Computed values

According to r2SCAN+rVV10, Li2CO3 (C2) has an elastic shear modulus of 25 GPa and a modulus of elasticity in tension of 67 GPa.
At the PBEsol+DMFT at 600 K level, RbMn2AsS (I4mm, tetragonal) (double counting: following, kelvin: 600) shows a DMFT magnetic-ion character of the band-edge states (lesser of the two edge values, 0 if there is no gap or a broad band defines it) of 26 %.
According to r2SCAN+U+rVV10, CdI2-type MnI2 has a net moment per magnetic atom from an unconstrained noncollinear calculation of 0.00 μ_B.
At the DFT (r2SCAN) level, CeIrSi2 (Cmcm, orthorhombic) shows a ρ_calc of 8.70 g/cc, an energy relative to competing phases of 6 meV per atom, an E_coh of 6.11 eV per atom and a DOS at the Fermi level of 0.94 per eV per atom.
At the r2SCAN+D4 level, Bi3Al2Te3I3Br6 (Cm) shows a net magnetization of 0.00 Bohr magnetons per atom.
At the HSEsol level, kesterite Cu2ZnGeS4 (I-4) shows a heat of formation of -0.61 eV per atom.
At the r2SCAN+D4 level, Th2AlH4 (I4/mcm, tetragonal) shows a net magnetization of 0.00 Bohr magnetons per atom.
According to hybrid DFT (HSE06), CaCuP (P63/mmc, hexagonal) has a net magnetization of 0.00 Bohr magnetons per atom.
At the DFT (r2SCAN) level, K3Ag(CN)3 (P-1) shows a V/N of 26.8 A^3/atom.
At the GW (G0W0@r2SCAN) level, CaNb2O4 (Pmc21) (start: r²SCAN) shows a calculated Eg of 1.93 eV.
At the r2SCAN+U level, Co4Mn11O24 (Cm, monoclinic) shows a heat of formation of -1.81 eV per atom.
According to DFT (PBE), CuB5S4 (I-4) has a heat of formation of -0.11 eV per atom.
At the DFT (PBE) level, β-LuAlB4 shows a heat of formation of -0.48 eV per atom.
At the DFT (r2SCAN) level, Cs2NiSb2 (Pmma, orthorhombic) shows a ρ_calc of 4.56 g/cc, an energy relative to competing phases of 66 meV per atom and an E_coh of 2.65 eV per atom.
At the r2SCAN+U fit to orders, Monte Carlo level, Tl2NiCoCl6 (P4/mmm, tetragonal) (transition: Néel) shows a T_N from exchange constants fitted to spin-configuration energies of 261 K.
At the r2SCAN+U+rVV10 level, CsFeSiO4 (P63, hexagonal) shows a calculated smallest direct band-gap energy Eg,dir of 3.42 eV.
According to DFT (PBE), CsLi2Ba2MgF9 (P63/mmc, hexagonal) (compare: mixture) has a volume per atom (PBE) of 14.23 A^3/atom and a formation energy (DFT-PBE) of -3.369 eV per atom.
At the DFT (r2SCAN) level, Cu3(NH3)4Br4 (I4/m) (remark: the magnetic order is undecided) shows a net magnetization of 0.00 Bohr magnetons per atom.
At the r2SCAN+U level, Mn2Cr3O8 (C2/m, monoclinic) shows a V/N of 10.6 A^3/atom.
At the DFT (r2SCAN) level, CsCr3S3 (P63/m) shows a net magnetization of 0.00 Bohr magnetons per atom.
According to r2SCAN+rVV10, Ba4InSbTe4 (P3m1) has a heat of formation of -1.63 eV per atom.
At the r2SCAN+rVV10 level, CsAg2F5 (I41md, tetragonal) shows a net magnetization of 0.00 Bohr magnetons per atom.
According to PBE0, perovskite KNiF3 (Pm-3m) has a heat of formation of -2.71 eV per atom.
At the DFT (PBE) level, PrN (P63mc) (remark: 4f moments left out) shows a net magnetization of 0.00 Bohr magnetons per atom.